clean Si(111)-2×2 with adatoms, band of the scissor of BH2 bonded to Si (one mode per cell) at the reacting site after the step BH3(g) → BH2* + H* (at an adatom and the nearest rest atom (bare Si and bare Si)), 1.5 nm² cell
functional: DFT (PBEsol)
remark: the product may have lower forms
harmonic frequency: 1032 1/cm

amorphous SiO2 with a surface OH density of 4.1 nm⁻², band of the Si-O stretch of OH bonded to Si (mixed with the motion of the slab's own bonds; the lower in wavenumber of 2 such; one mode per cell) at the reacting site after the step O-H* + Hf(NEtMe)4 → O-Hf(NEtMe)3* + HNEtMe, 1.5 nm² surface cell
functional: r2SCAN+rVV10
remark: such values missed their lab check in r2SCAN+rVV10; one small patch, and a learned potential made the glass; the product may have lower forms
harmonic frequency: 931 1/cm
harmonic band position after H → D exchange: 932 1/cm